First-principles data

Li4 N4 Os1 in P4$_{2}$/nmc by DFT (PBE) -> density 4.04 g/cm³, cohesive energy 4.33 eV/atom
2H-NaTaS$_{2}$ by r2SCAN meta-GGA -> density 6.30 g/cm³, energy above competing phases -44 meV/atom, cohesive energy 5.11 eV/atom
Co1 Lu1 Si1 in P4/nmm by r2SCAN meta-GGA -> shear modulus 76 GPa, Young's modulus 187 GPa
c-Zr3N4 in I-43d by HSE06 hybrid DFT -> theoretical band gap 1.56 eV; vs observed: band gap 1.6 eV (cubic (c-Zr3N4))
EuOCl in R-3m by DFT (PBEsol) -> energy to lift an f electron into the empty bands, in the Hubbard-I limit 8.1 eV
Al2 C2 Eu1 in P$\bar{3}$m1 by DFT (PBE) -> formation energy -0.21 eV per atom
cubic perovskite CsSrF$_{3}$ by r²SCAN0 -> theoretical least direct gap 9.67 eV, density 4.31 g/cm³, energy above competing phases 20 meV/atom
Al1 Co1 Fe1 Ir1 in P4/nmm by r2SCAN meta-GGA -> formation energy -0.55 eV per atom
Co2AlSi2 in P-3m1 by the RPA on formation and cohesion (on PBEsol's orbitals) -> cohesive energy by the RPA 4.52 eV per atom
K3Fe2O8 in R-3m by r2SCAN meta-GGA -> formation energy -1.37 eV per atom
Al3 Li3 O12 Te2 in R3 by HSE06 hybrid DFT -> theoretical band gap 4.25 eV
LuHO in P4/nmm by r2SCAN meta-GGA -> magnetic moment 0.00 μB per atom